{"compound": "amorphous ternary oxide containing gallium and zinc in a mole ratio of 1 to 1", "system": "O atom (of those within 4 Å) whose 1s level changes most at interstitial H (charge -1)", "method": "HSE06 on r2SCAN geometries", "remark": "such values missed their lab check; a learned potential made the glass; some sites include a lasting rearrangement of the glass; most sites probably have a lower form", "¹⁷O C_Q magnitude (mean of 8 sites) [MHz]": 4.19, "lower end of the range of ¹⁷O C_Q magnitudes across 8 sites [MHz]": 2.10, "maximum magnitude of the ¹⁷O quadrupolar coupling constant C_Q over 8 sites [MHz]": 5.45, "1σ scatter of absolute ¹⁷O C_Q values over 8 sites [MHz]": 1.01}
{"compound": "the reaction SiCl3N(C(CH3)(NCH(CH3)2))(CH(CH3)2)* → SiCl2N(C(CH3)(NCH(CH3)2))(CH(CH3)2)* + Cl* on Ni/Si-terminated NiSi(111)", "method": "harmonic transition-state theory on RPBE//rev-vdW-DF2", "remark": "a lower, chelated state may have been missed; the reactant is unbound in this method, so this means little", "log10 of the forward rate coefficient in s⁻¹ at 200 °C": 2.2, "log10 of the forward rate coefficient in s⁻¹ at 300 °C": 4.0, "log10 of the forward rate coefficient in s⁻¹ at 400 °C": 5.2}